Al substituting for Ge in IrPdGe [P4/nmm] (1 in 8) was studied in DFT (PBEsol), where its DOS near E_F (about ±0.4 eV) equals 0.719 states/eV per atom.

magnesium metasilicate(100) surface [C2/m] (10.3 Å thick layer) was studied in MACE-MPA-0 (machine-learned potential), where its surface energy equals 0.86 J m⁻².

Within rev-vdW-DF2, chromium silicon telluride [R-3] is found to have a cell volume per atom of 27.4 Å³ per atom.

Within DFT (PBE), a thin film exposing the (100) face of NbV (thickness ~8 Å, Cr replacing the outermost V atoms) (remark: doubtful) is found to have a mean NN distance of 2.573 Å, a z_max − z_min of the atomic positions of 6.225 Å and a nearest-neighbor distance between a substituted site and the rest of the film of 2.479 Å.